Computed values

PBEsol ΔSCF on r2SCAN+rVV10 geometries run on amorphous Al2O3 with 7.2 OH per nm², Cl atom (bonded to Si; Cl-Si 2.03 Å; one of 4 alike) of intact adsorbed Si2Cl6, coverage 0.90 per nm² (remark: not checked against measurements; one small patch, and a learned potential made the glass; the surface is metastable, as it has a lower form; a bond of the surface opens) finished: ΔBE(Cl 2p3/2) vs. Cl bonded to Si in Si2Cl6(g) = -1.69 eV
PBEsol ΔSCF on r2SCAN+rVV10 geometries run on clean AlN(10-10) surface, Cl atom (bonded to Si, and to Al of the surface) of intact adsorbed SiMe3Cl, adsorbed at an areal density of 1.08/nm² (remark: not checked against measurements; at best metastable, as a reacted form is lower) finished: ΔE_B(Cl 2p3/2) vs. Si-bound Cl in SiMe3Cl(g) = 0.30 eV
PBEsol ΔSCF on r2SCAN+rVV10 geometries run on H/Si(100)-(2×1) (1 ML, one H per dimer atom), Cl atom (in Cl3In; bonded to In, and to Si of the surface) of reacted InCl3 (inserted into a surface Si-Si bond), adsorbed at an areal density of 0.85/nm² (remark: not checked against measurements; other products may be lower) finished: ΔBE(Cl 2p3/2) vs. Cl bonded to In in InCl3(g) = -1.64 eV
HSE06 ΔSCF on r2SCAN+rVV10 geometries run on hydroxylated monoclinic ZrO2(-111), with 4.5 bridging OH per nm², Cl atom (bonded to Zr of the surface; accepting 2 H bonds from O) of reacted SiMe3Cl (split into C3H9Si (on O) and Cl (on Zr)), coverage 0.75 per nm² (remark: not checked against measurements; other products may be lower) finished: ΔE_B(Cl 2p3/2) vs. Si-bound Cl in SiMe3Cl(g) = -2.69 eV
RPBE ΔSCF on r2SCAN+rVV10 geometries run on clean (110) surface of tungsten, Cl atom (bonded to Mo) of intact adsorbed MoCl5, adsorbed at an areal density of 0.88/nm² (remark: not checked against measurements; may be in another magnetic state; at best metastable, as a reacted form is lower; a charge-transfer final state, so the main line may lie higher) finished: Cl 2p3/2 binding energy shift relative to Cl bonded to H in gas-phase HCl (work function of the adsorbate-free surface added) = -5.67 eV
PBEsol ΔSCF on r2SCAN+rVV10 geometries run on bare C54-TiSi2(001), Cl atom (in Cl2HSi; bonded to Si, and to Ti of the surface; one of 2 alike) of reacted SiHCl3 (split into Cl2HSi (on Si and Ti) and Cl (on Ti)), coverage 0.64 per nm² (remark: not checked against measurements; the thin slab distorts; the surface is metastable, as it has a lower form; other products may be lower) finished: Cl 2p3/2 binding energy shift relative to Cl bonded to Si in gas-phase SiHCl3 (work function of the adsorbate-free surface added) = -2.59 eV
PBEsol ΔSCF on r2SCAN+rVV10 geometries run on Ir(111) with one fcc-bound O atom per four top-layer Ir atoms (2×2 periodicity), Cl atom (bonded to 2 Ir of the surface) of reacted SiCl4 (split into Cl3Si (on Ir and O) and Cl (on Ir)), adsorbed at an areal density of 0.98/nm² (remark: not checked against measurements; other products may be lower) finished: Cl 2p3/2 binding energy shift relative to Cl bonded to Si in gas-phase SiCl4 (work function of the adsorbate-free surface added) = -2.72 eV
r2SCAN ΔSCF on r2SCAN+rVV10 geometries run on bare RuAl(110), Cl atom (bonded to W, and to Al and Ru of the surface) of intact adsorbed WOCl4, coverage 1.00 per nm² (remark: not checked against measurements; at best metastable, as a reacted form is lower) finished: Cl 2p3/2 binding energy shift relative to Cl bonded to W in gas-phase WOCl4 (work function of the adsorbate-free surface added) = -2.75 eV, initial-state part of BE(Cl 2p3/2) + Φ(adsorbate-free surface) − BE(2p3/2 of W-bonded Cl in WOCl4 gas) = -0.27 eV, final-state effect on the Cl 2p3/2 core-electron binding energy shift from Cl bonded to W in gaseous WOCl4, with energy scales aligned by adding the adsorbate-free surface's work function = -2.48 eV
HSE06 ΔSCF on r2SCAN+rVV10 geometries run on α-cristobalite SiO2(101) surface with 4.9 single silanol groups per nm², Cl atom (in Cl3H2HfO3Si; bonded to Si; one of 3 alike) of the adsorbed product of the step Hf-O-H* + SiCl4 → Hf-O-SiCl3* + HCl (earlier: HfCl4 binds at O-H and loses Cl as HCl, then H2O replaces the grafted group's Cl with OH, releasing HCl (three times)), adsorbed at an areal density of 0.61/nm² (remark: not checked against measurements; the product may have lower forms) finished: ΔBE(Cl 2p3/2) vs. Cl bonded to Si in SiCl4(g) = -1.05 eV
r2SCAN ΔSCF on r2SCAN+rVV10 geometries run on adsorbate-free β-Si3N4(0001), Cl atom (bonded to Hf, and to Si of the surface; one of 3 alike) of intact adsorbed HfCl4, adsorbed at an areal density of 0.67/nm² (remark: not checked against measurements; the surface is metastable, as it has a lower form; partly dissociated, with a bond stretched by over 18%) finished: ΔBE(Cl 2p3/2) vs. Cl bonded to Hf in HfCl4(g) = -0.79 eV, Cl 2p3/2 BE shift, initial-state part (reference: Cl bonded to Hf in gas-phase HfCl4) = 0.40 eV, Cl 2p3/2 BE shift due to final-state effects, referenced to Cl bound to Hf in HfCl4 vapor = -1.19 eV
RPBE ΔSCF on r2SCAN+rVV10 geometries run on clean TiN(100) surface, Cl atom (in Cl4Mo; bonded to Mo, and to Ti of the surface; one of 4 alike) of the adsorbed product of the step MoCl5 → MoCl4* + Cl*, adsorbed at an areal density of 0.86/nm² (remark: not checked against measurements; the product may have lower forms) finished: Cl 2p3/2 binding energy shift relative to Cl bonded to H in gas-phase HCl (work function of the adsorbate-free surface added) = -5.86 eV
r2SCAN ΔSCF on r2SCAN+rVV10 geometries run on OH/4H-SiC(0001) (1 OH on every top-layer Si), Cl atom (in Cl3Hf; bonded to Hf; one of 3 alike) of the adsorbed product of the step O-H* + HfCl4 → O-HfCl3* + HCl, adsorbed at an areal density of 1.02/nm² (remark: not checked against measurements; an idealized termination; the product may have lower forms) finished: ΔBE(Cl 2p3/2) vs. Cl bonded to Hf in HfCl4(g) = -2.86 eV, Cl 2p3/2 BE shift, initial-state part (reference: Cl bonded to Hf in gas-phase HfCl4) = -1.75 eV, Cl 2p3/2 BE shift due to final-state effects, referenced to Cl bound to Hf in HfCl4 vapor = -1.11 eV
r2SCAN ΔSCF on r2SCAN+rVV10 geometries run on bare Ru(0001), Cl atom (bonded to Mo, and to 2 Ru of the surface; one of 2 alike) of intact adsorbed MoO2Cl2, coverage 0.99 per nm² (remark: not checked against measurements; partly dissociated, with a bond stretched by over 18%; at best metastable, as a reacted form is lower) finished: Cl 2p3/2 binding energy shift relative to Cl bonded to Mo in gas-phase MoO2Cl2 (work function of the adsorbate-free surface added) = -2.76 eV, initial-state part of BE(Cl 2p3/2) + Φ(adsorbate-free surface) − BE(2p3/2 of Mo-bonded Cl in MoO2Cl2 gas) = 0.12 eV, final-state effect on the Cl 2p3/2 core-electron binding energy shift from Cl bonded to Mo in gaseous MoO2Cl2, with energy scales aligned by adding the adsorbate-free surface's work function = -2.88 eV
RPBE ΔSCF on r2SCAN+rVV10 geometries run on structurally distorted (100)-oriented cubic TaN with a bare surface, Cl atom (bonded to Ta of the surface) of reacted SiMe3Cl (split into C3H9Si (on Ta) and Cl (on Ta)), adsorbed at an areal density of 0.65/nm² (remark: not checked against measurements; the thin slab distorts; the surface is metastable, as it has a lower form; the slab is probably too thin, so it may be 0.4 eV off; other products may be lower) finished: core-level Cl 2p3/2 binding-energy shift (relative to Cl bonded to Si in gaseous SiMe3Cl, after adding the adsorbate-free surface's work function) = -3.61 eV
r2SCAN ΔSCF on r2SCAN+rVV10 geometries run on bare NiAl(110), Cl atom (bonded to Al and Ni of the surface) of reacted PCl3 (split into P (on Al and Ni) and 3 × Cl (on Al and Ni)), coverage 1.08 per nm² (remark: not checked against measurements; other products may be lower) finished: Cl 2p3/2 binding energy shift relative to Cl bonded to P in gas-phase PCl3 (work function of the adsorbate-free surface added) = -3.11 eV, initial-state part of BE(Cl 2p3/2) + Φ(adsorbate-free surface) − BE(2p3/2 of P-bonded Cl in PCl3 gas) = -0.36 eV, final-state effect on the Cl 2p3/2 core-electron binding energy shift from Cl bonded to P in gaseous PCl3, with energy scales aligned by adding the adsorbate-free surface's work function = -2.75 eV
HSE06 ΔSCF on r2SCAN+rVV10 geometries run on hydroxylated MgO(111) substrate with 13.1 × 10¹⁴ bridging OH groups/cm², Cl atom (bonded to Hf; accepting an H bond from O; one of 4 alike) of intact adsorbed HfCl4, adsorbed at an areal density of 1.09/nm² (remark: not checked against measurements) finished: ΔBE(Cl 2p3/2) vs. Cl bonded to Hf in HfCl4(g) = -5.53 eV
HSE06 ΔSCF on r2SCAN+rVV10 geometries run on Si0.5Ge0.5(100) with Si–OH and Ge–H on every dimer, alternating sides along the dimer row, Cl atom (in ClMoO2; bonded to Mo) of the adsorbed product of the step O-H* + MoO2Cl2 → O-MoO2Cl* + HCl, adsorbed at an areal density of 0.82/nm² (remark: not checked against measurements; one random arrangement of the alloy; the product may have lower forms; less sure, as electrons probably drifted into a level that the hole pulls down) finished: ΔBE(Cl 2p3/2) vs. Cl bonded to Mo in MoO2Cl2(g) = -2.15 eV
r2SCAN ΔSCF on r2SCAN+rVV10 geometries run on clean monoclinic HfO2(-111) surface, Cl atom (bonded to Hf, and to 2 Hf of the surface) of intact adsorbed HfCl4, adsorbed at an areal density of 0.76/nm² (remark: not checked against measurements; partly dissociated, with a bond stretched by over 18%) finished: ΔBE(Cl 2p3/2) vs. Cl bonded to Hf in HfCl4(g) = -2.31 eV, Cl 2p3/2 BE shift, initial-state part (reference: Cl bonded to Hf in gas-phase HfCl4) = -0.87 eV, Cl 2p3/2 BE shift due to final-state effects, referenced to Cl bound to Hf in HfCl4 vapor = -1.44 eV
RPBE ΔSCF on r2SCAN+rVV10 geometries run on clean (111) surface of rhodium, Cl atom (bonded to 3 Rh of the surface; one of 2 alike) of the adsorbed product of the step MoO2Cl* → MoO2* + Cl* (earlier: MoO2Cl2 dissociates at its bond to Cl), adsorbed at an areal density of 1.01/nm² (remark: not checked against measurements; the product may have lower forms) finished: Cl 2p3/2 binding energy shift relative to Cl bonded to Mo in gas-phase MoO2Cl2 (work function of the adsorbate-free surface added) = -2.84 eV
r2SCAN ΔSCF on r2SCAN+rVV10 geometries run on amorphous InGaZnO4 bearing 6.9 OH groups per square nanometer, Cl atom (bonded to Ta; Cl-Ta 2.35 Å) of intact adsorbed TaCl5, adsorbed at an areal density of 0.86/nm² (remark: not checked against measurements; one small patch, and a learned potential made the glass; the surface is metastable, as it has a lower form; at best metastable, as a reacted form is lower; a bond of the surface opens) finished: ΔBE(Cl 2p3/2) vs. Cl bonded to Ta at 2.27 Å in TaCl5(g) = -3.27 eV, initial-state part of the Cl 2p3/2 shift (relative to Cl bonded to Ta in gaseous TaCl5, 2.27 Å from its heavy neighbour) = -2.32 eV, final-state (screening) part of the Cl 2p3/2 shift (relative to Cl bonded to Ta in gaseous TaCl5, 2.27 Å from its heavy neighbour) = -0.95 eV
PBEsol ΔSCF on r2SCAN+rVV10 geometries run on clean (010)-oriented NiSi surface (Pnma convention, b shorter than a and c), Cl atom (bonded to Ta; Cl-Ta 2.27 Å) of intact adsorbed TaCl5, adsorbed at an areal density of 0.89/nm² (remark: not checked against measurements; the thin slab distorts; the surface is metastable, as it has a lower form; at best metastable, as a reacted form is lower) finished: Cl 2p3/2 binding energy shift relative to Cl bonded to Ta in gas-phase TaCl5 (2.32 Å from its heavy neighbor), with the adsorbate-free surface's work function added = -1.89 eV
r2SCAN ΔSCF on r2SCAN+rVV10 geometries run on bare Co(0001), Cl atom (in Cl2MoO; bonded to Mo) of reacted MoOCl4 (split into Cl2MoO (on Co) and 2 × Cl (on Co)), coverage 1.19 per nm² (remark: not checked against measurements; other products may be lower) finished: Cl 2p3/2 binding energy shift relative to Cl bonded to Mo in gas-phase MoOCl4 (work function of the adsorbate-free surface added) = -2.57 eV, initial-state part of BE(Cl 2p3/2) + Φ(adsorbate-free surface) − BE(2p3/2 of Mo-bonded Cl in MoOCl4 gas) = -0.46 eV, final-state effect on the Cl 2p3/2 core-electron binding energy shift from Cl bonded to Mo in gaseous MoOCl4, with energy scales aligned by adding the adsorbate-free surface's work function = -2.11 eV
PBEsol ΔSCF on r2SCAN+rVV10 geometries run on clean bixbyite Y2O3(111) surface, Cl atom (bonded to 3 Y of the surface) of reacted MoO2Cl2 (split into ClMoO2 (on O and Y) and Cl (on Y)), adsorbed at an areal density of 0.52/nm² (remark: not checked against measurements; other products may be lower) finished: ΔBE(Cl 2p3/2) vs. Cl bonded to Mo in MoO2Cl2(g) = -3.34 eV